compound; space group; method; remark; formation energy per atom [eV/atom]
YSc₂Hf₃C₅N; #1; TM; doubtful: it includes the strain energy of another functional's geometry; -0.9
Ti₄HfGe₃; #140; DFT (r2SCAN); -; -0.7
AuCu2Zn; I4/mmm; rMS-RPBEl; doubtful: it includes the strain energy of another functional's geometry; -0.1
MgPd₃Cu₂; #164; DFT-LDA; doubtful: it includes the strain energy of another functional's geometry; -0.3